Calculated properties

| crystal | space group | functional | m<sub>e</sub>* (DOS) [m₀] | effective DOS N<sub>c</sub> (T = 300 K) [cm^-3] | E<sub>CB2</sub> − E<sub>CB1</sub> [eV] | effective mass (holes) [m₀] | effective hole mass for density of states calculations [m₀] | N<sub>V</sub> (300 K) [cm^-3] |
|---|---|---|---|---|---|---|---|---|
| RbLiZn3O4 | Cm | r²SCAN | 0.32 | 4.5e+18 | 4.02 | 2.1 | 3.3 | 1.5e+20 |